At the GGA-PBEsol level, Cu3Au-type MnNi$_{3}$ (remark: doubtful) shows a mean Fermi velocity of 2.225 10⁵ m/s.